r2SCAN+U run on VIn2F4 in Pbam finished: quadrupole coupling size (V) = 2.69 MHz, highest NQR line (V) = 0.523 MHz
r2SCAN run on NbAgSe2 in P63/mmc finished: wavelength (dip in reflectance) = 520 nm, reflectance (dip in reflectance) = 28 %
r2SCAN run on RuNiSe4 in P21/c finished: log moment slope with log volume = 0.65, hydrostatic bulk modulus = 105 GPa
r2SCAN run on Ti6Ir5Cu in Immm finished: reflectance (450 nm) = 49 %, reflectance (550 nm) = 48 %, reflectance (633 nm) = 53 %, reflectance (650 nm) = 54 %